{"compound": "GeTeO₄", "space_group": "#65", "method": "GGA-PBE", "conduction-band effective mass [m_e]": 0.97}
{"compound": "SrZnO2", "space_group": "Pnma", "method": "PBE+D4", "conduction-band effective mass [m_e]": 0.31}
{"compound": "Pb₂WMoO₈", "space_group": "#82", "system": "biaxially strained by +3% in the (100) plane", "method": "optB88-vdW", "remark": "doubtful", "conduction-band effective mass [m_e]": 1.17}
{"compound": "SnPbZrTiO₆", "space_group": "#44", "system": "biaxially strained by +2.4% in the (001) plane", "method": "GGA-PBEsol", "remark": "doubtful", "conduction-band effective mass [m_e]": 0.91}